DFT results

Q: What does HSE06 on r2SCAN geometries give for a Ga atom (bonded to 5 O; 3.78 Å from the defect) at an O vacancy (charge +2; the missing O was bonded to 2 In and 1 Zn; nearest metals Zn at 2.1 Å, In at 2.2 Å, In at 2.4 Å, Ga at 3.1 Å and Ga at 3.4 Å) in InGaZnO₄ in the amorphous phase (remark: such values missed their lab check; a learned potential made the glass)?
A: The ⁷¹Ga quadrupolar coupling constant C_Q is 22.0 MHz.